{"compound": "lone Ti atom adsorbed on Rh(111) with both in-plane lattice constants expanded by 1.5%", "method": "transition-state theory on r²SCAN+rVV10 with PBEsol's prefactor", "remark": "not checked against measurements; the slab's magnetism may be an artefact", "per-path rate constant for hopping in the lowest-barrier direction at 25 °C [s⁻¹]": 1.2e+07, "per-path rate constant for hopping in the lowest-barrier direction at 100 °C [s⁻¹]": 1.5e+08, "per-path rate constant for hopping in the lowest-barrier direction at 250 °C [s⁻¹]": 2.5e+09, "per-path rate constant for hopping in the lowest-barrier direction at 400 °C [s⁻¹]": 1.2e+10}
{"compound": "single S adatom on bare CoSi2(111), ending in a Si-Co-Si trilayer", "method": "transition-state theory on RPBE with r²SCAN+rVV10's prefactor", "remark": "the same calculation in r2SCAN+rVV10 missed its lab check on barriers", "per-path rate constant for hopping in the lowest-barrier direction at 25 °C [s⁻¹]": 720000, "per-path rate constant for hopping in the lowest-barrier direction at 100 °C [s⁻¹]": 1.6e+07, "per-path rate constant for hopping in the lowest-barrier direction at 250 °C [s⁻¹]": 5.5e+08, "per-path rate constant for hopping in the lowest-barrier direction at 400 °C [s⁻¹]": 3.9e+09}
{"compound": "lone Co atom adsorbed on Cu(110) with both in-plane lattice constants expanded by 3%", "method": "transition-state theory on r²SCAN+rVV10", "remark": "not checked against measurements; the adatom is metastable, as it's lower once it enters or rearranges the surface", "per-path rate constant for hopping in the lowest-barrier direction at 25 °C [s⁻¹]": 8.4e+06, "per-path rate constant for hopping in the lowest-barrier direction at 100 °C [s⁻¹]": 1e+08, "per-path rate constant for hopping in the lowest-barrier direction at 250 °C [s⁻¹]": 1.8e+09, "per-path rate constant for hopping in the lowest-barrier direction at 400 °C [s⁻¹]": 9e+09}
{"compound": "lone Ti atom adsorbed on Au(111) with both in-plane lattice constants expanded by 3%", "method": "transition-state theory on PBEsol with r²SCAN+rVV10's prefactor", "remark": "not checked against measurements; the adatom is metastable, as it's lower once it enters or rearranges the surface; functionals disagree on its spin", "per-path rate constant for hopping in the lowest-barrier direction at 25 °C [s⁻¹]": 2e+08, "per-path rate constant for hopping in the lowest-barrier direction at 100 °C [s⁻¹]": 1.4e+09, "per-path rate constant for hopping in the lowest-barrier direction at 250 °C [s⁻¹]": 1.4e+10, "per-path rate constant for hopping in the lowest-barrier direction at 400 °C [s⁻¹]": 5e+10}
{"compound": "a single Hf adatom on Al(100)", "method": "transition-state theory on RPBE with r²SCAN+rVV10's prefactor", "remark": "the same calculation in r2SCAN+rVV10 missed its lab check on barriers", "per-path rate constant for hopping in the lowest-barrier direction at 25 °C [s⁻¹]": 2.1, "per-path rate constant for hopping in the lowest-barrier direction at 100 °C [s⁻¹]": 560, "per-path rate constant for hopping in the lowest-barrier direction at 250 °C [s⁻¹]": 330000, "per-path rate constant for hopping in the lowest-barrier direction at 400 °C [s⁻¹]": 1.1e+07}
{"compound": "a single Co adatom on one layer of pseudomorphic Pt on Ir(111)", "method": "transition-state theory on PBEsol with r²SCAN+rVV10's prefactor", "remark": "not checked against measurements; the added element's arrangement is assumed; only a scale, as the barrier is under 3 kT", "per-path rate constant for hopping in the lowest-barrier direction at 400 °C [s⁻¹]": 8.4e+10}
{"compound": "single F atom adsorbed on Nb(110)", "method": "transition-state theory on r²SCAN+rVV10", "remark": "this method missed its lab check on barriers", "per-path rate constant for hopping in the lowest-barrier direction at 25 °C [s⁻¹]": 4.6e+08, "per-path rate constant for hopping in the lowest-barrier direction at 100 °C [s⁻¹]": 2.9e+09, "per-path rate constant for hopping in the lowest-barrier direction at 250 °C [s⁻¹]": 2.3e+10, "per-path rate constant for hopping in the lowest-barrier direction at 400 °C [s⁻¹]": 7.3e+10}
{"compound": "single Mg atom adsorbed on Zn(0001)", "method": "transition-state theory on RPBE with r²SCAN+rVV10's prefactor", "remark": "the same calculation in r2SCAN+rVV10 missed its lab check on barriers; only a scale, as the barrier is under 3 kT", "per-path rate constant for hopping in the lowest-barrier direction at 25 °C [s⁻¹]": 7.9e+11, "per-path rate constant for hopping in the lowest-barrier direction at 100 °C [s⁻¹]": 8.4e+11, "per-path rate constant for hopping in the lowest-barrier direction at 250 °C [s⁻¹]": 8.9e+11, "per-path rate constant for hopping in the lowest-barrier direction at 400 °C [s⁻¹]": 9.2e+11}
{"compound": "single O atom adsorbed on Ag(100)", "method": "transition-state theory on RPBE with r²SCAN+rVV10's prefactor", "remark": "the same calculation in r2SCAN+rVV10 missed its lab check on barriers", "per-path rate constant for hopping in the lowest-barrier direction at 25 °C [s⁻¹]": 64, "per-path rate constant for hopping in the lowest-barrier direction at 100 °C [s⁻¹]": 9600, "per-path rate constant for hopping in the lowest-barrier direction at 250 °C [s⁻¹]": 2.9e+06, "per-path rate constant for hopping in the lowest-barrier direction at 400 °C [s⁻¹]": 6.8e+07}
{"compound": "isolated W adatom on Mo(110) with 25% Ti in the top layer", "method": "transition-state theory on PBEsol with r²SCAN+rVV10's prefactor", "remark": "not checked against measurements; the added element's arrangement is assumed", "per-path rate constant for hopping in the lowest-barrier direction at 25 °C [s⁻¹]": 5.6e-11, "per-path rate constant for hopping in the lowest-barrier direction at 100 °C [s⁻¹]": 1.9e-06, "per-path rate constant for hopping in the lowest-barrier direction at 250 °C [s⁻¹]": 0.28, "per-path rate constant for hopping in the lowest-barrier direction at 400 °C [s⁻¹]": 200}
{"compound": "a single W adatom on two layers of pseudomorphic Pd on Ru(0001)", "method": "transition-state theory on PBEsol", "remark": "not checked against measurements; the added element's arrangement is assumed; the prefactor is assumed, and may be tenfold off; only a scale, as the barrier is under 3 kT", "per-path rate constant for hopping in the lowest-barrier direction at 250 °C [s⁻¹]": 1.2e+12, "per-path rate constant for hopping in the lowest-barrier direction at 400 °C [s⁻¹]": 2.5e+12}
{"compound": "single nickel adatom on Ni(111) under a 3% biaxial tensile strain", "method": "transition-state theory on r²SCAN+rVV10 with RPBE's prefactor", "remark": "not checked against measurements; only a scale, as the barrier is under 3 kT", "per-path rate constant for hopping in the lowest-barrier direction at 100 °C [s⁻¹]": 1.5e+11, "per-path rate constant for hopping in the lowest-barrier direction at 250 °C [s⁻¹]": 3.3e+11, "per-path rate constant for hopping in the lowest-barrier direction at 400 °C [s⁻¹]": 5.1e+11}
{"compound": "single Re atom adsorbed on Pd(111)", "method": "transition-state theory on PBEsol", "remark": "the same calculation in r2SCAN+rVV10 missed its lab check on barriers; functionals disagree on its spin", "per-path rate constant for hopping in the lowest-barrier direction at 25 °C [s⁻¹]": 1.6e+11}
{"compound": "single Bi atom adsorbed on Fe(100)", "method": "transition-state theory on r²SCAN+rVV10 with RPBE's prefactor", "remark": "this method missed its lab check on barriers", "per-path rate constant for hopping in the lowest-barrier direction at 25 °C [s⁻¹]": 2.2e-05, "per-path rate constant for hopping in the lowest-barrier direction at 100 °C [s⁻¹]": 0.058, "per-path rate constant for hopping in the lowest-barrier direction at 250 °C [s⁻¹]": 470, "per-path rate constant for hopping in the lowest-barrier direction at 400 °C [s⁻¹]": 68000}
{"compound": "single In adatom on TiN(111) with 1 ML of F occupying the sites of the next N layer", "method": "transition-state theory on r²SCAN+rVV10", "remark": "this method missed its lab check on barriers; an idealized termination; only a scale, as the barrier is under 3 kT", "per-path rate constant for hopping in the lowest-barrier direction at 100 °C [s⁻¹]": 1.1e+11, "per-path rate constant for hopping in the lowest-barrier direction at 250 °C [s⁻¹]": 2.1e+11, "per-path rate constant for hopping in the lowest-barrier direction at 400 °C [s⁻¹]": 3.1e+11}
{"compound": "a single V adatom on monolayer 1T-ZrS2", "method": "transition-state theory on PBEsol with r²SCAN+rVV10's prefactor", "remark": "the same calculation in r2SCAN+rVV10 missed its lab check on barriers", "per-path rate constant for hopping in the lowest-barrier direction at 25 °C [s⁻¹]": 1.6e-07, "per-path rate constant for hopping in the lowest-barrier direction at 100 °C [s⁻¹]": 0.0014, "per-path rate constant for hopping in the lowest-barrier direction at 250 °C [s⁻¹]": 41, "per-path rate constant for hopping in the lowest-barrier direction at 400 °C [s⁻¹]": 12000}